DFT results

| Formula | Space group | Case | Theory | Remark | Calculated energy band gap [eV] | experiment |
|---|---|---|---|---|---|---|
| CB4Cl6O | R3m | under 1.5 GPa | r2SCAN+D3(BJ) | - | 4.41 | - |
| ZnIn4P4Se | R3m | on the lattice of ZnIn4P4S | HSE06 | - | 1.49 | - |
| K2UO4 | I4/mmm | biaxial ε∥ = +3%, (100) plane | r2SCAN+rVV10+SOC | - | 1.67 | - |
| CoC4N2H4Br2 | Cmmm | - | r²SCAN | doubtful: the run may have ended in a false, metastable or unconverged electronic or spin state | 0.81 | - |
| Mo4Ag3O12 | Im-3 | - | r²SCAN | - | 0.00 | - |
| Ge6Se5Te | C2/m | - | LDA | doubtful: the gap is so narrow that the bands may be crossed or inverted | 0.10 | - |
| Ge2Ga2S5 | P-3m1 | -1.2% biaxial strain in the (0001) plane | N12-SX | - | 0.00 | - |
| Ag2NiAl4 | R-3m | - | HSE06 | - | 0.00 | - |
| As2O3 | R3m | -3% uniaxial strain along [1-100] | HSE06+D3 | - | 4.70 | unstrained As2O3 (phase not stated): band gap = 4.0 eV |
| Pb4ZnSe3Te2 | R-3m | - | PBE0 | - | 1.20 | - |
| SrIr2In9 | P6/mmm | - | SG4 | - | 0.00 | - |
| wurtzite HgSe | - | - | HSE12 | - | 0.16 | HgSe (F-43m): band gap = 0.0 eV (zero-gap material) |